DFT results

Within optB88-vdW//rev-vdW-DF2, wurtzite AlN (P6₃mc, #186) (remark: not checked against measurements) is found to have a harmonic free energy of formation at 200 °C (from solid Al and N2 gas at 1 bar) of -1.393 eV/atom, a harmonic free energy of formation at 300 °C (from solid Al and N2 gas at 1 bar) of -1.339 eV/atom and a harmonic free energy of formation at 400 °C (from solid Al and N2 gas at 1 bar) of -1.286 eV/atom.
Within RPBE//rev-vdW-DF2, orthorhombic PtF₆ (remark: not checked against measurements; open d shells are described poorly without a U) is found to have a harmonic free energy of formation at 200 °C (from solid Pt and F2 gas at 1 bar) of -0.724 eV/atom, a harmonic free energy of formation at 300 °C (from solid Pt and F2 gas at 1 bar) of -0.661 eV/atom and a harmonic free energy of formation at 400 °C (from solid Pt and F2 gas at 1 bar) of -0.598 eV/atom.
Within optB88-vdW//rev-vdW-DF2, eta2-CuAl (remark: not checked against measurements) is found to have a harmonic free energy of formation at 200 °C of -0.219 eV/atom, a harmonic free energy of formation at 300 °C of -0.218 eV/atom and a harmonic free energy of formation at 400 °C of -0.217 eV/atom.
Within optB88-vdW//rev-vdW-DF2, NbP₂ (C2/m, #12) (remark: not checked against measurements) is found to have a harmonic free energy of formation at 200 °C (from solid Nb and black phosphorus) of -0.678 eV/atom, a harmonic free energy of formation at 300 °C (from solid Nb and black phosphorus) of -0.671 eV/atom and a harmonic free energy of formation at 400 °C (from solid Nb and black phosphorus) of -0.664 eV/atom.
Within rev-vdW-DF2, B1 HfC (remark: not checked against measurements) is found to have a harmonic free energy of formation at 200 °C of -1.020 eV/atom, a harmonic free energy of formation at 300 °C of -1.016 eV/atom and a harmonic free energy of formation at 400 °C of -1.013 eV/atom.
Within rev-vdW-DF2, NiB (Cmcm) (remark: not checked against measurements) is found to have a harmonic free energy of formation at 200 °C of -0.257 eV/atom, a harmonic free energy of formation at 300 °C of -0.260 eV/atom and a harmonic free energy of formation at 400 °C of -0.262 eV/atom.
Within optB88-vdW//rev-vdW-DF2, alpha-B₆O (remark: not checked against measurements) is found to have a harmonic free energy of formation at 200 °C (from α-boron and O2 gas at 1 bar) of -0.678 eV/atom, a harmonic free energy of formation at 300 °C (from α-boron and O2 gas at 1 bar) of -0.663 eV/atom and a harmonic free energy of formation at 400 °C (from α-boron and O2 gas at 1 bar) of -0.648 eV/atom.
Within optB88-vdW//rev-vdW-DF2, Nb₅B₆ (Cmmm, #65) (remark: not checked against measurements) is found to have a harmonic free energy of formation at 200 °C of -0.732 eV/atom, a harmonic free energy of formation at 300 °C of -0.728 eV/atom and a harmonic free energy of formation at 400 °C of -0.724 eV/atom.
CuO (P4₂/mmc, #131) was studied in r2SCAN+rVV10//rev-vdW-DF2 (remark: not checked against measurements; open d shells are described poorly without a U), where its harmonic free energy of formation at 200 °C (from solid Cu and O2 gas at 1 bar) equals -0.576 eV/atom, its harmonic free energy of formation at 300 °C (from solid Cu and O2 gas at 1 bar) equals -0.531 eV/atom and its harmonic free energy of formation at 400 °C (from solid Cu and O2 gas at 1 bar) equals -0.487 eV/atom.
Within RPBE//rev-vdW-DF2, TiF2 (Fm-3m) (remark: not checked against measurements; open d shells are described poorly without a U) is found to have a harmonic free energy of formation at 200 °C (from solid Ti and F2 gas at 1 bar) of -2.306 eV/atom, a harmonic free energy of formation at 300 °C (from solid Ti and F2 gas at 1 bar) of -2.249 eV/atom and a harmonic free energy of formation at 400 °C (from solid Ti and F2 gas at 1 bar) of -2.194 eV/atom.
Within optB88-vdW//rev-vdW-DF2, Ir2Si (Pnma) (remark: not checked against measurements) is found to have a harmonic free energy of formation at 200 °C of -0.393 eV/atom, a harmonic free energy of formation at 300 °C of -0.394 eV/atom and a harmonic free energy of formation at 400 °C of -0.395 eV/atom.
TaI₅ (Pnma, #62) was studied in optB88-vdW//rev-vdW-DF2 (remark: not checked against measurements), where its harmonic free energy of formation at 200 °C (from solid Ta and I2 gas at 1 bar) equals -0.529 eV/atom, its harmonic free energy of formation at 300 °C (from solid Ta and I2 gas at 1 bar) equals -0.466 eV/atom and its harmonic free energy of formation at 400 °C (from solid Ta and I2 gas at 1 bar) equals -0.404 eV/atom.
Within RPBE//rev-vdW-DF2, MoI₄ (Cmc2₁, #36) (remark: not checked against measurements; open d shells are described poorly without a U) is found to have a harmonic free energy of formation at 200 °C (from solid Mo and I2 gas at 1 bar) of 0.203 eV/atom, a harmonic free energy of formation at 300 °C (from solid Mo and I2 gas at 1 bar) of 0.265 eV/atom and a harmonic free energy of formation at 400 °C (from solid Mo and I2 gas at 1 bar) of 0.327 eV/atom.
Within rev-vdW-DF2, Ta₆Zn₇ (R3̄m, #166) (remark: not checked against measurements) is found to have a harmonic free energy of formation at 200 °C of -0.051 eV/atom, a harmonic free energy of formation at 300 °C of -0.043 eV/atom and a harmonic free energy of formation at 400 °C of -0.035 eV/atom.
Within rev-vdW-DF2, Hf3Al2 (P42/mnm) (remark: not checked against measurements) is found to have a harmonic free energy of formation at 200 °C of -0.313 eV/atom, a harmonic free energy of formation at 300 °C of -0.310 eV/atom and a harmonic free energy of formation at 400 °C of -0.308 eV/atom.
Within rev-vdW-DF2, orthorhombic Ta₃N₅ (remark: not checked against measurements) is found to have a harmonic free energy of formation at 200 °C (from solid Ta and N2 gas at 1 bar) of -0.890 eV/atom, a harmonic free energy of formation at 300 °C (from solid Ta and N2 gas at 1 bar) of -0.833 eV/atom and a harmonic free energy of formation at 400 °C (from solid Ta and N2 gas at 1 bar) of -0.777 eV/atom.
Cu₄Al (P2₁3, #198) was studied in RPBE//rev-vdW-DF2 (remark: not checked against measurements), where its harmonic free energy of formation at 200 °C equals -0.125 eV/atom, its harmonic free energy of formation at 300 °C equals -0.126 eV/atom and its harmonic free energy of formation at 400 °C equals -0.127 eV/atom.
Within optB88-vdW//rev-vdW-DF2, 3R-ZrCl₂ (remark: not checked against measurements) is found to have a harmonic free energy of formation at 200 °C (from solid Zr and Cl2 gas at 1 bar) of -1.630 eV/atom, a harmonic free energy of formation at 300 °C (from solid Zr and Cl2 gas at 1 bar) of -1.569 eV/atom and a harmonic free energy of formation at 400 °C (from solid Zr and Cl2 gas at 1 bar) of -1.510 eV/atom.
NiP (Pbca) was studied in rev-vdW-DF2 (remark: not checked against measurements), where its harmonic free energy of formation at 200 °C (from solid Ni and black phosphorus) equals -0.452 eV/atom, its harmonic free energy of formation at 300 °C (from solid Ni and black phosphorus) equals -0.452 eV/atom and its harmonic free energy of formation at 400 °C (from solid Ni and black phosphorus) equals -0.451 eV/atom.
Within optB88-vdW//rev-vdW-DF2, A15 V₃Si (Pm3̄n, #223) (remark: not checked against measurements) is found to have a harmonic free energy of formation at 200 °C of -0.393 eV/atom, a harmonic free energy of formation at 300 °C of -0.391 eV/atom and a harmonic free energy of formation at 400 °C of -0.389 eV/atom.
Within RPBE//rev-vdW-DF2, MoP₂ (Cmc2₁, #36) (remark: not checked against measurements) is found to have a harmonic free energy of formation at 200 °C (from solid Mo and black phosphorus) of -0.491 eV/atom, a harmonic free energy of formation at 300 °C (from solid Mo and black phosphorus) of -0.485 eV/atom and a harmonic free energy of formation at 400 °C (from solid Mo and black phosphorus) of -0.479 eV/atom.
rutile NiF2 (P42/mnm) was studied in optB88-vdW//rev-vdW-DF2 (remark: not checked against measurements; open d shells are described poorly without a U), where its harmonic free energy of formation at 200 °C (from solid Ni and F2 gas at 1 bar) equals -1.617 eV/atom, its harmonic free energy of formation at 300 °C (from solid Ni and F2 gas at 1 bar) equals -1.564 eV/atom and its harmonic free energy of formation at 400 °C (from solid Ni and F2 gas at 1 bar) equals -1.511 eV/atom.
Within r2SCAN+rVV10//rev-vdW-DF2, CoBr₂ (P3̄m1, #164) (remark: not checked against measurements; open d shells are described poorly without a U) is found to have a harmonic free energy of formation at 200 °C (from solid Co and Br2 gas at 1 bar) of -0.614 eV/atom, a harmonic free energy of formation at 300 °C (from solid Co and Br2 gas at 1 bar) of -0.566 eV/atom and a harmonic free energy of formation at 400 °C (from solid Co and Br2 gas at 1 bar) of -0.518 eV/atom.
MnP-type CoP was studied in optB88-vdW//rev-vdW-DF2 (remark: not checked against measurements), where its harmonic free energy of formation at 200 °C (from solid Co and black phosphorus) equals -0.530 eV/atom, its harmonic free energy of formation at 300 °C (from solid Co and black phosphorus) equals -0.526 eV/atom and its harmonic free energy of formation at 400 °C (from solid Co and black phosphorus) equals -0.523 eV/atom.
B2 IrAl (Pm-3m) was studied in RPBE//rev-vdW-DF2 (remark: not checked against measurements), where its harmonic free energy of formation at 200 °C equals -0.895 eV/atom, its harmonic free energy of formation at 300 °C equals -0.890 eV/atom and its harmonic free energy of formation at 400 °C equals -0.885 eV/atom.
Pt₅Al₃ (Pbam, #55) was studied in optB88-vdW//rev-vdW-DF2 (remark: not checked against measurements), where its harmonic free energy of formation at 200 °C equals -0.910 eV/atom, its harmonic free energy of formation at 300 °C equals -0.910 eV/atom and its harmonic free energy of formation at 400 °C equals -0.909 eV/atom.
Within RPBE//rev-vdW-DF2, MoOBr₄ (P1̄, #2) (remark: not checked against measurements; has imaginary modes) is found to have a harmonic free energy of formation at 200 °C (from solid Mo and O2 gas at 1 bar and Br2 gas at 1 bar) of -0.434 eV/atom, a harmonic free energy of formation at 300 °C (from solid Mo and O2 gas at 1 bar and Br2 gas at 1 bar) of -0.371 eV/atom and a harmonic free energy of formation at 400 °C (from solid Mo and O2 gas at 1 bar and Br2 gas at 1 bar) of -0.308 eV/atom.
Within optB88-vdW//rev-vdW-DF2, delta-WO₃ (remark: not checked against measurements; has imaginary modes) is found to have a harmonic free energy of formation at 200 °C (from solid W and O2 gas at 1 bar) of -2.043 eV/atom, a harmonic free energy of formation at 300 °C (from solid W and O2 gas at 1 bar) of -1.977 eV/atom and a harmonic free energy of formation at 400 °C (from solid W and O2 gas at 1 bar) of -1.912 eV/atom.
MgNi2-type TaZn₂ was studied in r2SCAN+rVV10//rev-vdW-DF2 (remark: not checked against measurements), where its harmonic free energy of formation at 200 °C equals -0.130 eV/atom, its harmonic free energy of formation at 300 °C equals -0.122 eV/atom and its harmonic free energy of formation at 400 °C equals -0.113 eV/atom.
Within optB88-vdW//rev-vdW-DF2, WAl₁₂ (Im3̄, #204) (remark: not checked against measurements) is found to have a harmonic free energy of formation at 200 °C of -0.092 eV/atom, a harmonic free energy of formation at 300 °C of -0.090 eV/atom and a harmonic free energy of formation at 400 °C of -0.088 eV/atom.
Within RPBE//rev-vdW-DF2, zincite (ZnO) (remark: not checked against measurements; has imaginary modes) is found to have a harmonic free energy of formation at 200 °C (from solid Zn and O2 gas at 1 bar) of -1.048 eV/atom, a harmonic free energy of formation at 300 °C (from solid Zn and O2 gas at 1 bar) of -0.998 eV/atom and a harmonic free energy of formation at 400 °C (from solid Zn and O2 gas at 1 bar) of -0.948 eV/atom.
W5Si3 (I4/mcm) was studied in RPBE//rev-vdW-DF2 (remark: not checked against measurements), where its harmonic free energy of formation at 200 °C equals -0.158 eV/atom, its harmonic free energy of formation at 300 °C equals -0.160 eV/atom and its harmonic free energy of formation at 400 °C equals -0.162 eV/atom.